DFT results

According to r²SCAN, LuTi2Al2Ga2 (Imm2) has an average distance between Al and its 9 nearest neighbours of 2.786 Å.